Within DFT-r2SCAN, Ba3Ag4Zn2 (C2/m) is found to have a Ba 5p orbital occupancy per atom of 6.0, a barycentre of the filled part of the Ba 5p band referenced to the Fermi energy of -14.17 eV, an Ag 4d orbital occupancy per atom of 9.9, a barycentre of the filled part of the Ag 4d band referenced to the Fermi energy of -5.03 eV, a Zn 3d orbital occupancy per atom of 10 and a barycentre of the filled part of the Zn 3d band referenced to the Fermi energy of -7.55 eV.
KSrTiBr6 (Cc) was studied in r2SCAN+U+rVV10, where its volume per atom equals 31 Å³ per atom.